{"formula": "NH2 adsorbed on Ir(100)", "xc": "rev-vdW-DF2", "net atoms-in-molecules (AIM) charge of the adsorbate [e]": -0.20, "ΔΦ upon adsorption (1 adsorbate per 1.19 nm²) [eV]": -0.47, "maximum harmonic vibrational wavenumber of the adsorbate [cm⁻¹]": 3452}
{"formula": "Mo(NH3)P(PF3)3 adsorbed on the Mo/N-terminated (001) surface of β-Mo2N", "xc": "rev-vdW-DF2", "remark": "some starts fell apart, so it may be short-lived", "net atoms-in-molecules (AIM) charge of the adsorbate [e]": -1.01, "ΔΦ upon adsorption (1 adsorbate per 1.62 nm²) [eV]": 0.34, "maximum harmonic vibrational wavenumber of the adsorbate [cm⁻¹]": 3396}
{"formula": "CH3 adsorbed on Si-terminated NiSi2(111) with 15.6 × 10¹⁴ atoms/cm² of predeposited Si", "case": "in-plane cell area 1.15 nm²", "xc": "rev-vdW-DF2", "remark": "the surface itself rearranges; the layer rearranges into a lower form than its reference", "net atoms-in-molecules (AIM) charge of the adsorbate [e]": -0.62, "adsorbate-induced work function change [eV]": -0.46, "maximum harmonic vibrational wavenumber of the adsorbate [cm⁻¹]": 3025}
{"formula": "SiHCl3/NiSi(111) (Ni/Si termination, acac precoverage 1.9 × 10¹⁴ cm⁻²)", "case": "1.54 nm² cell, acac: acetylacetonate", "xc": "rev-vdW-DF2", "net atoms-in-molecules (AIM) charge of the adsorbate [e]": -0.04, "adsorbate-induced work function change [eV]": 0.19, "maximum harmonic vibrational wavenumber of the adsorbate [cm⁻¹]": 2242}
{"formula": "Ta(CH2)(CH3) on N-terminated ε-TaN(10-11)", "xc": "rev-vdW-DF2", "remark": "some starts fell apart, so it may be short-lived", "net atoms-in-molecules (AIM) charge of the adsorbate [e]": 0.01, "ΔΦ upon adsorption (1 adsorbate per 1.12 nm²) [eV]": -0.65, "maximum harmonic vibrational wavenumber of the adsorbate [cm⁻¹]": 2945}
{"formula": "Ni(tmeda)(C2H5)Cl adsorbed on Al-terminated NiAl(100)", "case": "tmeda: tetramethylethylenediamine", "xc": "rev-vdW-DF2", "remark": "a bond is so stretched that an adsorbate may be little more than its pieces; a pose with a barely broken bond is lower; some starts fell apart, so it may be short-lived", "net atoms-in-molecules (AIM) charge of the adsorbate [e]": -1.34, "ΔΦ upon adsorption (1 adsorbate per 1.49 nm²) [eV]": -1.16, "maximum harmonic vibrational wavenumber of the adsorbate [cm⁻¹]": 3094}
{"formula": "SiH3Cl adsorbed on Si-terminated PtSi(011) (axes b < a < c) precovered with 5.1 F per nm²", "case": "1.58 nm² cell", "xc": "rev-vdW-DF2", "net atoms-in-molecules (AIM) charge of the adsorbate [e]": 0.04, "adsorbate-induced work function change [eV]": -0.25, "maximum harmonic vibrational wavenumber of the adsorbate [cm⁻¹]": 2210}
{"formula": "adsorbed atomic Cl on Al/Ir-terminated, (110)-oriented IrAl predosed with I to a coverage of 3.9 × 10¹⁴ atoms/cm²", "case": "in-plane cell area 1.02 nm²", "xc": "rev-vdW-DF2", "net atoms-in-molecules (AIM) charge of the adsorbate [e]": -0.65, "adsorbate-induced work function change [eV]": 0.28, "maximum harmonic vibrational wavenumber of the adsorbate [cm⁻¹]": 232}
{"formula": "(C5H5)Hf[N(CH3)2]3 adsorbed on a bare Mo(110) slab", "case": "molecular adsorption, coverage 0.89 nm⁻²", "xc": "r²SCAN+rVV10", "remark": "partly dissociated, with a bond stretched by over 18%", "net QTAIM charge of the adsorbate [e]": -1.13, "work function shift upon adsorption [eV]": -1.39}
{"formula": "CH3CHOH adsorbed on Ru(0001) precovered with 5.9 CH3 per nm²", "case": "1.02 nm² cell", "xc": "rev-vdW-DF2", "net atoms-in-molecules (AIM) charge of the adsorbate [e]": -0.27, "adsorbate-induced work function change [eV]": 0.01, "maximum harmonic vibrational wavenumber of the adsorbate [cm⁻¹]": 3521}
{"formula": "SiH2Cl2 adsorbed on GaN(0001) with 3/4 ML F (three F per four top Ga atoms)", "case": "molecular adsorption, coverage 0.95 nm⁻²", "xc": "r²SCAN+rVV10", "remark": "the slab has an unscreened polarization field; at best metastable, as a reacted form is lower in r2SCAN+rVV10; a bond of the surface opens", "net QTAIM charge of the adsorbate [e]": 0.47, "ΔE_vac on adsorption [eV]": 0.15}
{"formula": "SiMe3(NMe2) adsorbed on fluorinated α-Al2O3(0001), with 5.1 terminal F and 5.1 bridging F per nm²", "case": "coverage 0.73 per nm², intact", "xc": "r²SCAN+rVV10", "remark": "a bond of the surface opens", "net QTAIM charge of the adsorbate [e]": 0.09, "ΔE_vac on adsorption [eV]": -1.76}
{"formula": "CCHCHCC adsorbed on the Al/Ru termination of RuAl(110)", "xc": "rev-vdW-DF2", "net atoms-in-molecules (AIM) charge of the adsorbate [e]": -2.07, "ΔΦ upon adsorption (1 adsorbate per 1.01 nm²) [eV]": -0.23, "maximum harmonic vibrational wavenumber of the adsorbate [cm⁻¹]": 3055}
{"formula": "CHC(C)NH2 adsorbed on the Co/Si termination of CoSi2(110)", "xc": "rev-vdW-DF2", "net atoms-in-molecules (AIM) charge of the adsorbate [e]": -1.94, "ΔΦ upon adsorption (1 adsorbate per 1.21 nm²) [eV]": -0.62, "maximum harmonic vibrational wavenumber of the adsorbate [cm⁻¹]": 3573}
{"formula": "EtOH adsorbed on 4H-SiC(000-1), with one H on each top C atom", "case": "molecular adsorption, coverage 1.02 nm⁻²", "xc": "r²SCAN+rVV10", "net QTAIM charge of the adsorbate [e]": -0.02, "ΔE_vac on adsorption [eV]": 0.22}
{"formula": "H(ads) on NbSi2(10-12) (Si termination, N(CH3)2 precoverage 3.9 nm⁻²)", "case": "in-plane cell area 1.53 nm²", "xc": "rev-vdW-DF2", "net atoms-in-molecules (AIM) charge of the adsorbate [e]": -0.58, "adsorbate-induced work function change [eV]": -0.04, "maximum harmonic vibrational wavenumber of the adsorbate [cm⁻¹]": 1339}
{"formula": "atomic I adsorbed on Si-terminated C54-TiSi2(111) precovered with 1.7 C6H6 per nm²", "case": "1.82 nm² cell", "xc": "rev-vdW-DF2", "net atoms-in-molecules (AIM) charge of the adsorbate [e]": -0.46, "adsorbate-induced work function change [eV]": 0.17, "maximum harmonic vibrational wavenumber of the adsorbate [cm⁻¹]": 88}
{"formula": "CHF3 adsorbed on Si(111), with one Cl on each top Si atom", "case": "coverage 0.87 per nm², intact", "xc": "r²SCAN+rVV10", "net QTAIM charge of the adsorbate [e]": -0.01, "ΔE_vac on adsorption [eV]": 0.42}
{"formula": "CHCHCHC–MoSi2(110) adsorption system (tetragonal substrate, molybdenum/silicon surface termination)", "xc": "rev-vdW-DF2", "net atoms-in-molecules (AIM) charge of the adsorbate [e]": -2.54, "ΔΦ upon adsorption (1 adsorbate per 1.25 nm²) [eV]": -0.24, "maximum harmonic vibrational wavenumber of the adsorbate [cm⁻¹]": 3042}
{"formula": "SiF4/hydroxylated wz-ZnO(0001) with a bridging OH coverage of 5.6 nm⁻²", "case": "molecular adsorption, coverage 0.92 nm⁻²", "xc": "r²SCAN+rVV10", "remark": "the slab has an unscreened polarization field; a bond of the surface opens", "net QTAIM charge of the adsorbate [e]": -0.11, "ΔE_vac on adsorption [eV]": 1.45}
{"formula": "SiH2I2 adsorbed on α-cristobalite SiO2(101) with 4.9 F per nm²", "case": "molecular adsorption, coverage 0.61 nm⁻²", "xc": "r²SCAN+rVV10", "net QTAIM charge of the adsorbate [e]": 0.06, "ΔE_vac on adsorption [eV]": -0.13}
{"formula": "atomic chlorine on the silicon-terminated (112) face of tetragonal WSi2 precovered with oxygen at 14.5 atoms/nm²", "case": "in-plane cell area 1.24 nm²", "xc": "rev-vdW-DF2", "remark": "the surface itself rearranges; the layer rearranges into a higher form than its reference, and a lower one may exist; the layer has a lower arrangement that the search missed; may include a further rebuilding of the surface", "net atoms-in-molecules (AIM) charge of the adsorbate [e]": -0.73, "adsorbate-induced work function change [eV]": -0.11, "maximum harmonic vibrational wavenumber of the adsorbate [cm⁻¹]": 386}
{"formula": "Rh(CH2CHCH2)(CO)2 adsorbed on Si-terminated MnP-type RhSi(011) (axes b < a < c) precovered with 20.2 Rh per nm²", "case": "1.58 nm² cell", "xc": "rev-vdW-DF2", "remark": "an adsorbed state may be short-lived; it may split as it lands", "net atoms-in-molecules (AIM) charge of the adsorbate [e]": -0.69, "adsorbate-induced work function change [eV]": -0.21, "maximum harmonic vibrational wavenumber of the adsorbate [cm⁻¹]": 3121}
{"formula": "OH on C-precovered Rh(211) (7.5 C/nm²)", "case": "in-plane cell area 1.07 nm²", "xc": "rev-vdW-DF2", "remark": "the surface itself rearranges; the search may have missed a lower arrangement of the layer; may include a further rebuilding of the surface", "net atoms-in-molecules (AIM) charge of the adsorbate [e]": -0.45, "adsorbate-induced work function change [eV]": 0.04, "maximum harmonic vibrational wavenumber of the adsorbate [cm⁻¹]": 3618}